DFT results

CoPdF6 (No. 148), at 600 K
functional: r2SCAN+U
intragrain lattice thermal conductivity along a for a grain size of 100 nm: 3.6 W m⁻¹ K⁻¹
phonon thermal conductivity in the b direction inside one 100 nm grain: 3.6 W m⁻¹ K⁻¹
κ_L along c in a single 100 nm grain: 5.1 W m⁻¹ K⁻¹

baddeleyite titanium(IV) oxide, at 300 K
functional: r²SCAN
intragrain lattice thermal conductivity along a for a grain size of 100 nm: 7.3 W m⁻¹ K⁻¹
phonon thermal conductivity in the b direction inside one 100 nm grain: 8.0 W m⁻¹ K⁻¹
κ_L along c in a single 100 nm grain: 7.6 W m⁻¹ K⁻¹